Formula, Symmetry, Theory, Remark, Result
Li3ZnAlS4, Pna2_1, r2SCANh, -, net spin moment 0.00 μ_B/atom
Y4BiO4Br, Cmme, DFT (r2SCAN), -, theoretical density 6.06 g/cm³; cohesive energy Ec 6.28 eV atom⁻¹
3R-AgAlO2, -, r2SCAN+rVV10, -, net spin moment 0.00 μ_B/atom
ClF5, Pnma, DFT (r2SCAN), -, net spin moment 0.00 μ_B/atom
LiFeRuO4, Imma, r2SCAN+U, -, formation enthalpy -1.63 eV atom⁻¹
TiPdBe, Pnma, DFT (r2SCAN), -, formation enthalpy -0.46 eV atom⁻¹
TiI2F2, R3, r2SCAN+D4, -, theoretical band gap Eg 1.34 eV
Ca3Au3Sb4, I-43d, DFT (r2SCAN), -, V/N 25.8 Å^3/atom
NaAg4GaO4, C222_1, DFT (r2SCAN), -, theoretical band gap Eg 0.81 eV
HfAl4C4, P-3m1, DFT (r2SCAN), -, theoretical band gap Eg 0.00 eV
HoRhCuSi2, P4/nmm, DFT (r2SCAN), 4f moments left out, net spin moment 0.00 μ_B/atom
RbV2O4, C2/m, DFT-PBE, -, theoretical density 4.17 g/cm³; energy above the convex hull of competing phases 91 meV/atom; cohesive energy Ec 5.62 eV atom⁻¹; DOS(EF) 0.60 per eV per atom